Computed values

LDA on r2SCAN+rVV10 geometries gives an MFM capacitor at V = 0 (film: Pca21 Hf0.5Zr0.5O2 (001), both electrodes: TiN (111) with Ti termination) (8 cation planes thick, ordered alloy, rock-salt TiN strained to fit the film, abrupt single-domain model, polarization counted from cubic fluorite, with 1/2 H added for each outermost cation at its top interface, at the top electrode) (remark: the same calculation in r2SCAN+rVV10 missed its lab check; includes any change in the interface's bonding) a switching-induced shift of the electron injection barrier (P away from minus toward the electrode) of -0.40 eV.
LDA on r2SCAN+rVV10 geometries predicts that a shorted capacitor of polar (Pca21) HfO2 (001) between Mo(110) electrodes (8 cation planes thick, bcc Mo strained to fit the film, abrupt single-domain model, polarization counted from cubic fluorite, with 1 O added for each outermost cation at its top interface, at the bottom electrode) (remark: the same calculation in r2SCAN+rVV10 missed its lab check; includes any change in the interface's bonding) has a switching-induced shift of the electron injection barrier (P away from minus toward the electrode) of -0.43 eV.